Simulation summary

* LaPt3Sb [I4mm]: r²SCAN mean imaginary part of the interband dielectric function from 800 to 2500 nm 34
* La3BiN (lanthanum bismuth nitride) [P63/mmc]: r2SCAN+rVV10 mean imaginary part of the interband dielectric function from 800 to 2500 nm 27
* La4IrS3 [Cmmm]: r2SCAN+rVV10 mean imaginary part of the interband dielectric function from 800 to 2500 nm 14
* YPd8Zn2 [C2/m]: r²SCAN mean imaginary part of the interband dielectric function from 800 to 2500 nm 42